Relaxed structures from a DFT study of these cases:
- a Si dangling bond (backed by three O) with As in place of the Si near the interface of SiO2 on Si0.75Ge0.25(001) strained to Si
- a Si dangling bond (backed by three O) near the interface of SiO2 on Si0.75Ge0.25(001) strained to Si

They can include metastable forms and reference structures, such as a clean host or a free molecule. Learned potentials proposed many of the starting structures, and made any amorphous part.

A periodic cell (AsGe20H5O69Si112, charge -2), relaxed in r2SCAN:
207
Lattice="10.8886 0 0 0 10.8886 0 0.5327 0.1803 30.2467" pbc="T T T"
O 2.841 8.22 0.133
O 8.348 2.73 0.231
Si 1.686 7.133 0.616
Si 1.325 1.31 0.727
Si 4.428 4.138 0.658
Si 3.956 9.334 0.652
Si 7.276 1.594 0.785
Si 7.489 7.407 0.793
Si 9.165 9.133 0.78
Si 9.458 3.791 0.858
Si 2.835 5.436 1.854
Si 2.852 0.054 1.986
Si 8.351 5.538 1.984
Si 0.117 8.228 1.983
Si 5.6 8.226 1.954
Si 5.707 2.796 2.07
Si 8.307 10.87 2.116
Si 0.059 2.611 2.182
Si 4.235 1.43 3.332
Si 1.527 4.075 3.312
Si 4.22 6.805 3.268
Si 7.03 4.172 3.414
Si 9.722 6.83 3.387
Si 1.497 9.57 3.36
Si 6.873 9.565 3.423
Si 9.621 1.303 3.54
Si 2.896 2.779 4.703
Ge 5.545 5.463 4.748
Si 2.889 8.186 4.655
Si 8.319 8.204 4.7
Ge 5.515 0.03 4.793
Si 8.322 2.778 4.789
Ge 0.151 5.409 4.756
Ge 0.136 10.835 4.849
Ge 1.553 6.841 6.133
Si 4.163 9.506 6.15
Ge 1.543 1.416 6.158
Ge 6.944 1.424 6.184
Si 4.202 4.09 6.16
Si 9.673 4.067 6.193
Ge 6.969 6.864 6.154
Si 9.619 9.483 6.193
Si 5.545 2.765 7.549
Si 2.878 5.442 7.54
Si 8.312 5.43 7.522
Si 5.545 8.202 7.528
Si 11.003 8.154 7.523
Si 2.853 10.871 7.531
Si 8.3 10.883 7.541
Si 11.018 2.732 7.558
Si 4.186 1.386 8.869
Si 9.638 1.378 8.906
Si 1.523 4.068 8.892
Si 6.96 4.082 8.891
Si 4.205 6.839 8.902
Si 9.65 6.801 8.879
Si 1.486 9.509 8.875
Si 6.926 9.535 8.893
Si 8.294 8.16 10.211
Si 2.878 2.733 10.264
Si 8.301 2.744 10.275
Ge 5.563 5.427 10.277
Ge 10.998 5.398 10.261
Si 2.849 8.199 10.259
Ge 10.982 10.844 10.279
Ge 5.521 10.905 10.262
Si 9.588 9.461 11.646
Ge 1.524 1.363 11.67
Ge 6.896 1.417 11.7
Si 4.212 4.056 11.689
Si 9.65 4.056 11.696
Ge 1.517 6.791 11.67
Ge 6.971 6.828 11.689
Si 4.154 9.563 11.675
Si 11.022 2.71 13.033
Si 10.923 8.095 12.995
Si 5.537 8.227 12.983
Si 8.22 10.805 12.976
Si 2.905 5.409 13.058
Si 8.326 5.415 13.082
Si 2.848 10.888 13.121
Si 5.517 2.772 13.151
Si 9.597 1.274 14.239
Si 1.409 9.417 14.303
Si 1.546 4.04 14.394
Si 4.253 6.875 14.359
Si 6.867 9.515 14.414
Si 4.166 1.414 14.544
Si 6.967 4.119 14.486
Si 9.633 6.793 14.481
Si 10.878 10.73 15.569
Si 8.361 2.634 15.685
Si 2.79 8.144 15.69
Ge 11.075 5.396 15.799
Ge 5.752 5.721 15.826
Si 8.259 8.208 15.787
Si 3.011 2.961 15.928
Ge 5.561 10.906 15.889
O 1.055 0.854 16.31
Si 10.06 3.603 16.965
Si 7.284 1.148 17.136
Si 4.191 4.59 17.069
Si 1.798 6.558 17.107
Si 3.944 9.597 17.086
Si 9.399 9.744 17.08
Si 0.797 1.997 17.424
O 2.305 2.609 17.44
Ge 6.923 7.166 17.483
O 3.011 5.591 17.652
O 8.351 10.891 17.653
H 3.021 10.51 17.819
H 9.637 3.961 18.334
O 4.998 3.971 18.353
O 1.093 7.203 18.436
O 9.977 8.964 18.419
O 6.795 2.002 18.45
Si 5.332 8.551 18.595
O 11.201 1.22 18.769
Si 6.308 3.402 19.095
O 7.534 4.472 19.163
O 9.579 6.413 19.199
Si 10.62 7.668 19.156
Si 7.991 6.032 19.366
O 5.933 9.838 19.46
O 4.748 7.529 19.763
Si 10.916 1.237 20.346
O 5.84 3.108 20.605
O 9.326 1.174 20.717
O 11.034 8.135 20.658
O 0.659 2.597 20.921
O 4.651 0.783 21.026
O 7.736 6.342 20.965
Si 5.641 10.399 20.951
O 0.699 10.778 20.968
O 3.254 2.956 21.249
Si 4.558 7.669 21.364
Si 4.719 2.341 21.464
O 1.598 4.964 21.611
Si 10.936 9.438 21.607
O 7.038 10.883 21.581
O 3.03 7.278 21.727
Si 8.594 0.255 21.843
Si 1.781 3.347 21.795
O 4.931 9.195 21.787
O 9.359 9.717 21.882
O 5.509 6.668 22.2
Si 7.013 6.12 22.4
Si 2.316 6.076 22.539
O 6.996 4.558 22.857
O 5.215 2.533 22.999
O 0.804 9.173 23.006
O 8.737 0.984 23.271
O 1.525 2.85 23.311
O 3.457 5.262 23.349
O 1.289 6.678 23.622
O 7.692 6.974 23.602
Si 6.209 3.514 23.826
H 1.97 3.28 24.049
Si 0.658 8.062 24.171
O 9.997 7.793 24.455
Si 8.106 1.232 24.731
O 7.214 2.582 24.679
O 5.343 4.386 24.88
Si 3.926 5.151 24.884
Si 8.577 7.241 24.933
O 7.206 10.826 25.154
O 4.071 6.614 25.536
O 1.375 8.534 25.523
O 2.759 4.246 25.558
O 9.349 1.473 25.733
O 8.749 5.842 25.742
O 7.946 8.383 25.902
O 5.435 8.876 25.952
Si 6.89 9.587 26.167
O 0.782 2.721 26.387
As 2.269 9.7 26.516
Si 4.552 7.691 26.656
Si 10.175 2.268 26.872
Si 2.052 3.603 26.866
O 9.37 3.641 27.198
Si 8.993 5.223 27.226
O 3.249 8.418 27.303
O 3.142 2.645 27.571
O 5.309 4.181 27.643
O 5.42 6.858 27.745
O 1.025 9.908 27.745
O 6.941 10.216 27.659
O 1.645 4.813 27.835
O 10.209 6.06 27.915
O 5.388 1.47 27.965
O 7.619 5.394 28.045
O 10.368 1.219 28.088
Si 4.595 2.849 28.26
Si 6.038 5.473 28.338
Si 6.171 0.266 28.745
Si 0.595 5.571 28.811
Si 11.044 10.799 28.8
O 9.931 9.819 29.445
O 1.399 6.769 29.524
O 5.116 10.227 29.542
H 7.731 7.346 29.604
O 7.238 0.983 29.707
O 4.457 3.149 29.838
O 10.912 4.489 29.848
O 5.78 5.393 29.933
O 1.068 0.393 30.029
H 2.383 2.482 30.03

A periodic cell (AsGe20H5O69Si112), relaxed in r2SCAN:
207
Lattice="10.8886 0 0 0 10.8886 0 0.5327 0.1803 30.2467" pbc="T T T"
O 8.33 2.715 0.245
O 2.823 8.202 0.155
Si 4.408 4.125 0.627
Si 1.662 7.109 0.594
Si 3.942 9.325 0.629
Si 1.288 1.284 0.702
Si 7.252 1.573 0.76
Si 9.446 3.785 0.832
Si 7.458 7.386 0.759
Si 9.143 9.117 0.752
Si 2.817 5.422 1.842
Si 5.586 8.21 1.941
Si 2.831 0.047 1.968
Si 5.685 2.779 2.048
Si 8.327 5.531 1.965
Si 0.101 8.212 1.962
Si 8.289 10.859 2.1
Si 0.049 2.609 2.171
Si 4.219 1.412 3.322
Si 1.505 4.074 3.311
Si 4.208 6.781 3.256
Si 1.474 9.561 3.341
Si 7.004 4.158 3.394
Si 9.706 6.814 3.372
Si 6.853 9.556 3.41
Si 9.616 1.285 3.519
Si 2.879 2.766 4.707
Ge 5.538 5.453 4.741
Si 2.874 8.178 4.651
Si 8.301 8.193 4.709
Ge 5.51 0.029 4.788
Si 8.314 2.764 4.779
Ge 0.145 5.415 4.755
Ge 0.128 10.827 4.839
Ge 1.524 1.401 6.148
Ge 1.54 6.839 6.126
Ge 6.949 6.845 6.143
Si 4.157 9.506 6.138
Ge 6.934 1.416 6.174
Si 4.195 4.084 6.154
Si 9.667 4.066 6.177
Si 9.614 9.482 6.189
Si 5.551 2.762 7.548
Si 8.307 5.435 7.52
Si 2.873 5.452 7.539
Si 5.547 8.199 7.526
Si 11.008 8.157 7.53
Si 2.847 10.878 7.531
Si 8.296 10.891 7.545
Si 11.019 2.731 7.556
Si 4.188 1.385 8.871
Si 9.642 1.375 8.916
Si 1.517 4.074 8.893
Si 6.953 4.088 8.899
Si 4.208 6.835 8.909
Si 9.655 6.795 8.881
Si 1.481 9.518 8.887
Si 6.919 9.54 8.893
Si 8.298 8.166 10.219
Si 2.885 2.743 10.27
Si 8.303 2.75 10.293
Ge 5.576 5.443 10.291
Ge 11.007 5.407 10.272
Si 2.853 8.204 10.276
Ge 5.527 10.914 10.27
Ge 10.998 10.864 10.296
Si 9.598 9.476 11.647
Ge 1.536 1.375 11.681
Ge 6.894 1.419 11.703
Si 4.221 4.072 11.695
Si 9.659 4.067 11.707
Ge 1.516 6.795 11.675
Ge 6.98 6.835 11.698
Si 4.168 9.571 11.685
Si 10.939 8.106 13.009
Si 5.559 8.239 13.001
Si 8.226 10.826 12.988
Si 11.042 2.721 13.052
Si 2.914 5.435 13.071
Si 8.338 5.435 13.099
Si 2.861 10.908 13.137
Si 5.539 2.786 13.163
Si 9.609 1.29 14.252
Si 1.421 9.433 14.317
Si 1.558 4.061 14.414
Si 4.271 6.889 14.375
Si 6.883 9.531 14.432
Si 6.979 4.137 14.506
Si 9.65 6.803 14.503
Si 4.187 1.423 14.564
Si 10.899 10.753 15.589
Si 8.378 2.654 15.704
Si 2.807 8.162 15.704
Ge 11.093 5.414 15.824
Ge 5.772 5.742 15.846
Si 8.276 8.223 15.809
Ge 5.583 10.922 15.908
Si 3.028 2.976 15.951
O 1.076 0.895 16.293
Si 10.079 3.619 16.987
Si 4.21 4.606 17.09
Si 1.816 6.58 17.13
Si 3.959 9.617 17.095
Si 9.423 9.76 17.104
Si 7.302 1.166 17.155
Si 0.812 2.005 17.445
O 2.32 2.624 17.451
Ge 6.942 7.182 17.503
O 3.03 5.61 17.657
O 8.372 10.909 17.656
H 3.03 10.541 17.804
H 9.648 3.986 18.348
O 5.02 3.986 18.36
O 1.109 7.224 18.447
O 9.998 8.976 18.43
O 6.807 2.018 18.456
Si 5.341 8.568 18.61
O 11.206 1.196 18.759
Si 6.324 3.415 19.116
O 7.551 4.484 19.158
O 9.596 6.427 19.199
Si 10.638 7.683 19.181
Si 8.014 6.037 19.386
O 5.942 9.857 19.457
O 4.751 7.538 19.755
Si 10.926 1.237 20.347
O 5.853 3.118 20.617
O 9.337 1.178 20.713
O 11.048 8.147 20.676
O 0.674 2.612 20.875
O 4.658 0.794 21.019
O 7.747 6.346 20.973
Si 5.647 10.411 20.956
O 0.714 10.787 20.979
O 3.262 2.971 21.232
Si 4.558 7.674 21.363
Si 4.72 2.35 21.468
O 1.599 4.975 21.59
Si 10.948 9.451 21.63
O 7.048 10.891 21.577
O 3.03 7.287 21.718
Si 8.601 0.264 21.845
Si 1.784 3.358 21.771
O 4.938 9.2 21.779
O 9.37 9.729 21.891
O 5.507 6.664 22.183
Si 7.009 6.119 22.405
Si 2.316 6.081 22.528
O 6.994 4.558 22.861
O 5.208 2.537 23.004
O 0.809 9.181 23.03
O 8.736 1 23.27
O 1.513 2.849 23.278
O 3.456 5.261 23.336
O 1.294 6.678 23.618
O 7.675 6.979 23.605
Si 6.204 3.516 23.831
H 1.961 3.267 24.021
Si 0.652 8.051 24.176
O 9.992 7.773 24.448
Si 8.091 1.229 24.726
O 7.203 2.582 24.69
O 5.337 4.391 24.883
Si 3.914 5.145 24.871
Si 8.569 7.235 24.929
O 7.191 10.818 25.138
O 2.748 4.23 25.54
O 4.043 6.604 25.539
O 1.349 8.508 25.55
O 9.324 1.451 25.748
O 8.729 5.832 25.74
O 7.946 8.378 25.904
O 5.428 8.859 25.933
Si 6.88 9.575 26.143
O 0.761 2.706 26.375
As 2.252 9.688 26.506
Si 4.538 7.685 26.642
Si 2.033 3.589 26.839
Si 10.158 2.256 26.867
O 9.359 3.63 27.208
Si 8.97 5.209 27.217
O 3.251 8.427 27.305
O 3.114 2.632 27.564
O 5.285 4.171 27.642
O 6.922 10.202 27.643
O 5.404 6.853 27.742
O 1.625 4.8 27.814
O 1.032 9.899 27.773
O 10.179 6.05 27.923
O 5.365 1.461 27.963
O 10.359 1.215 28.099
O 7.6 5.377 28.05
Si 4.566 2.839 28.243
Si 6.018 5.465 28.319
Si 6.154 0.252 28.717
Si 0.578 5.555 28.783
Si 11.017 10.781 28.791
O 9.892 9.794 29.426
O 1.38 6.751 29.512
O 5.104 10.215 29.535
H 7.709 7.335 29.569
O 7.222 0.958 29.695
O 4.421 3.135 29.83
O 10.914 4.475 29.844
O 5.758 5.386 29.924
H 2.348 2.429 29.98
O 0.989 0.352 30.078

A periodic cell (AsGe20H5O69Si112), relaxed in HSE06:
207
Lattice="10.8886 0 0 0 10.8886 0 0.5327 0.1803 30.2467" pbc="T T T"
O 2.832 8.194 0.182
O 8.328 2.717 0.274
Si 4.417 4.133 0.636
Si 1.671 7.102 0.613
Si 1.293 1.275 0.715
Si 3.946 9.319 0.652
Si 7.253 1.571 0.776
Si 7.47 7.386 0.787
Si 9.156 9.119 0.769
Si 9.446 3.784 0.854
Si 2.83 5.424 1.86
Si 2.826 0.034 1.986
Si 8.33 5.528 1.989
Si 0.106 8.205 1.977
Si 5.593 8.207 1.959
Si 5.683 2.776 2.056
Si 8.293 10.858 2.111
Si 0.055 2.603 2.18
Si 4.216 1.409 3.328
Si 1.513 4.069 3.317
Si 4.213 6.782 3.272
Si 7.002 4.153 3.404
Si 9.709 6.812 3.385
Si 1.476 9.551 3.356
Si 6.859 9.555 3.419
Si 9.618 1.284 3.528
Si 2.882 2.764 4.713
Si 2.878 8.174 4.662
Si 8.305 8.192 4.715
Ge 5.511 0.028 4.792
Si 8.316 2.762 4.783
Ge 0.151 5.41 4.759
Ge 5.539 5.449 4.751
Ge 0.128 10.822 4.846
Ge 1.543 6.834 6.133
Ge 6.951 6.844 6.149
Si 4.159 9.504 6.144
Ge 1.525 1.399 6.153
Ge 6.936 1.414 6.178
Si 4.195 4.08 6.16
Si 9.668 4.063 6.179
Si 9.614 9.479 6.196
Si 5.552 2.761 7.55
Si 2.875 5.448 7.543
Si 8.311 5.432 7.52
Si 5.548 8.199 7.528
Si 11.009 8.155 7.53
Si 2.849 10.875 7.532
Si 8.297 10.888 7.547
Si 11.018 2.729 7.557
Si 4.189 1.384 8.868
Si 9.64 1.374 8.913
Si 1.518 4.071 8.891
Si 6.955 4.085 8.896
Si 4.208 6.835 8.907
Si 9.655 6.794 8.878
Si 1.482 9.515 8.883
Si 6.92 9.537 8.892
Si 8.299 8.164 10.213
Si 2.886 2.741 10.264
Si 8.302 2.748 10.287
Ge 5.577 5.441 10.284
Ge 11.007 5.407 10.267
Si 2.852 8.203 10.271
Ge 5.528 10.913 10.266
Ge 10.998 10.861 10.288
Si 9.598 9.473 11.637
Ge 1.537 1.372 11.672
Ge 6.893 1.418 11.701
Si 4.221 4.069 11.684
Si 9.657 4.066 11.697
Ge 1.516 6.795 11.672
Ge 6.979 6.835 11.691
Si 4.165 9.57 11.676
Si 11.04 2.72 13.035
Si 10.936 8.11 13.002
Si 5.554 8.238 12.987
Si 8.227 10.82 12.978
Si 2.916 5.431 13.059
Si 8.336 5.432 13.087
Si 2.86 10.905 13.128
Si 5.533 2.785 13.154
Si 9.612 1.288 14.235
Si 1.421 9.435 14.31
Si 1.555 4.056 14.392
Si 4.268 6.888 14.361
Si 6.878 9.527 14.416
Si 6.975 4.137 14.489
Si 9.642 6.804 14.486
Si 4.18 1.422 14.551
Si 10.893 10.753 15.576
Si 8.375 2.65 15.674
Si 2.807 8.158 15.69
Ge 11.091 5.414 15.792
Ge 5.77 5.743 15.831
Si 8.259 8.214 15.793
Si 3.015 2.973 15.934
Ge 5.579 10.918 15.889
O 1.058 0.88 16.31
Si 10.07 3.622 16.951
Si 7.301 1.167 17.129
Si 4.202 4.602 17.067
Si 1.811 6.574 17.107
Si 3.96 9.612 17.082
Si 9.408 9.754 17.074
Si 0.8 2.013 17.436
O 2.305 2.628 17.428
Ge 6.934 7.177 17.498
O 3.023 5.606 17.631
O 8.367 10.908 17.624
H 3.029 10.537 17.781
O 5.021 3.986 18.331
H 9.624 4.005 18.302
O 6.808 2.028 18.422
O 1.094 7.215 18.418
O 9.988 8.963 18.389
Si 5.334 8.568 18.608
O 11.19 1.246 18.769
Si 6.317 3.413 19.094
O 7.543 4.482 19.152
O 9.588 6.431 19.196
Si 10.63 7.683 19.155
Si 8.011 6.031 19.384
O 5.928 9.857 19.453
O 4.748 7.544 19.757
Si 10.916 1.259 20.355
O 5.833 3.109 20.587
O 11.049 8.168 20.638
O 9.33 1.196 20.728
O 0.663 2.623 20.903
O 4.651 0.791 21.016
O 7.75 6.332 20.971
Si 5.641 10.411 20.951
O 0.704 10.801 20.962
O 3.252 2.966 21.238
Si 4.564 7.678 21.364
Si 4.712 2.347 21.455
O 1.603 4.976 21.617
Si 10.942 9.461 21.601
O 7.045 10.888 21.563
O 3.041 7.28 21.721
Si 8.595 0.262 21.841
Si 1.782 3.36 21.79
O 4.934 9.204 21.777
O 9.364 9.73 21.859
O 5.525 6.684 22.185
Si 7.018 6.121 22.406
Si 2.32 6.089 22.541
O 6.98 4.563 22.864
O 5.211 2.537 22.983
O 0.796 9.188 23.001
O 8.726 0.966 23.279
O 1.522 2.847 23.296
O 3.454 5.275 23.355
O 1.298 6.703 23.619
O 7.702 6.967 23.604
Si 6.196 3.511 23.823
H 1.961 3.271 24.037
Si 0.655 8.078 24.165
O 10.001 7.795 24.46
Si 8.087 1.225 24.729
O 7.199 2.575 24.669
O 5.322 4.363 24.884
Si 3.913 5.138 24.885
Si 8.582 7.245 24.932
O 7.184 10.827 25.166
O 1.364 8.564 25.517
O 2.74 4.236 25.554
O 4.063 6.591 25.556
O 9.322 1.469 25.739
O 8.753 5.852 25.754
O 7.943 8.387 25.896
O 5.429 8.855 25.957
Si 6.877 9.577 26.159
O 0.766 2.699 26.394
As 2.264 9.699 26.514
Si 4.539 7.678 26.657
Si 10.156 2.257 26.867
Si 2.034 3.587 26.852
O 9.367 3.637 27.207
Si 8.982 5.216 27.224
O 3.24 8.416 27.294
O 3.125 2.642 27.573
O 5.307 4.164 27.657
O 6.913 10.2 27.66
O 1.619 4.788 27.834
O 5.397 6.846 27.761
O 1.031 9.91 27.763
O 10.187 6.046 27.944
O 5.36 1.459 27.996
O 7.607 5.388 28.047
O 10.343 1.203 28.088
Si 4.572 2.843 28.258
Si 6.028 5.463 28.329
Si 6.154 0.25 28.739
Si 0.581 5.547 28.804
Si 11.018 10.782 28.788
O 9.91 9.79 29.445
O 1.393 6.733 29.536
H 7.725 7.327 29.6
O 5.114 10.214 29.566
O 7.223 0.957 29.712
O 4.415 3.156 29.838
O 10.91 4.48 29.869
O 5.776 5.382 29.934
H 2.39 2.422 30.02
O 0.995 0.371 30.061
